| formula | symmetry | system | method | remark | result |
|---|---|---|---|---|---|
| tetragonal FeCo2Ni | No. 123 | - | r2SCAN | - | density of states within about 0.4 eV of the Fermi level 0.710 states/eV per atom; spin polarisation near the Fermi level -65.11 %; largest spin moment on one atom 2.875 μB |
| hexagonal ordered Sn0.25Ge0.75 | No. 186 | Al-for-Sn substitution, 12.5% Al | PBEsol | - | density of states within about 0.4 eV of the Fermi level 0.120 states/eV per atom |
| monoclinic TaWS2Se2 | No. 8 | - | PBE+D3(BJ) | doubtful | density of states within about 0.4 eV of the Fermi level 0.444 states/eV per atom |
| trigonal Ta2WMo2C5 | No. 156 | - | rSCAN | - | density of states within about 0.4 eV of the Fermi level 0.393 states/eV per atom |
| orthorhombic TaNbAsP | No. 44 | - | PBE+SOC | - | density of states within about 0.4 eV of the Fermi level 0.224 states/eV per atom |
| rhombohedral CoAgSi4 | No. 166 | neutral Ag interstitial, 24-atom cell | PBEsol | - | density of states within about 0.4 eV of the Fermi level 0.284 states/eV per atom |
| orthorhombic ZrTiN | No. 65 | Se-for-N substitution (next to 4 Ti and 2 Zr), 1 in 8 | PBE | - | density of states within about 0.4 eV of the Fermi level 0.555 states/eV per atom |
| monoclinic Si4C3Ge | No. 6 | - | r2SCAN | - | density of states within about 0.4 eV of the Fermi level 0.087 states/eV per atom |